Calculated properties

* Ni [Fm-3m], (001) surface, 10.6 Å film: DFT (r2SCAN) spin polarisation of the electronic states near the Fermi level -77.21 %, maximum local spin moment 0.880 μB
* (1 1 0)-oriented L10 FeNi surface [#123], 10.7 Å thick layer: DFT (LDA) (remark: doubtful) spin polarisation of the electronic states near the Fermi level -57.66 %
* Hf-Co compound HfCo2 [#227], neutral N in an interstitial position, 24-site supercell: DFT (PBEsol) (remark: doubtful) spin polarisation of the electronic states near the Fermi level -19.39 %, cell spin magnetic moment 5.042 μB, maximum local spin moment 0.626 μB
* rubidium iron arsenide RbFe2As2 [#139], (1 0 1) facet, 3.6 Å thick layer: DFT (PBEsol) (remark: doubtful) spin polarisation of the electronic states near the Fermi level -72.40 %